{"compound": "AlN", "space_group": "P6₃mc, #186", "system": "cleavage fracture on a (101̄0) plane decorated with Mn_Al substitutional defects, wurtzite structure, 1.62 Mn per nm² or 1 per 4 primitive cells of the plane, neutral cell, cut between atomic planes 1.79 Å apart, with Al and N outermost on both sides", "method": "r²SCAN+rVV10 on r²SCAN geometries", "remark": "not checked against measurements; may depend on the slab's thickness", "change in the relaxed work of separation per Mn atom (its segregation energy from the crystal to the new surface, negative if it embrittles) [eV]": -1.36, "relative change in the relaxed work of separation (from the pure crystal's) [%]": -6.7, "relaxed work of separation (both faces together) [J/m²]": 4.89}